Calculated properties

| Formula | Case | Theory | q_IAO(In) [e] | NO3 ligand charge (IAO) [e] | Mean IAO charge of the aqua ligands [e] | OH ligand charge (IAO) [e] | max q_IAO(H) [e] |
|---|---|---|---|---|---|---|---|
| aqueous species In(NO3)(OH)(H2O)4⁺ | octahedral, singlet, ligand bound by 1 O; ligand, in any protonation state: nitrate | ωB97M-V/SMD//B3LYP-D4 with no outer waters | 1.65 | -0.71 | 0.17 | -0.61 | 0.443 |